First-principles data

Formula & Case & Theory & Remark & Fermi level, counted upwards from the conduction band minimum, at which the ion takes two electrons and parts into a neutral O vacancy and a distant ion (charge +1) [eV] \\
\hline
F_O in low-density a-InGaZnO4 (4.75 g/cm³) & at an O site with original bond lengths of 1.95, 2.00 and 2.05 Å (Zn–O) and 2.06 Å (In–O) & HSE06 hybrid DFT & a learned potential made the glass; not checked against measurements; one site in one model & 0.55 \\